compound & symmetry & theory & formation energy [eV/atom] \\
\hline
Sc-Zr-Al compound ScZrAl & I4mm, tetragonal & DFT-r2SCAN & -0.33 \\
strontium silver magnesium phosphide Sr₃Ag₂Mg₂P₄ & P3̄m1, trigonal & DFT-PBEsol & -0.88 \\
ordered Ge₀.₅Si₀.₅C & R3m, rhombohedral & DFT-PBEsol & 0.06 \\
Ga₄InAgTe₂S₂Se₄ & P2, monoclinic & optB88-vdW & -0.49 \\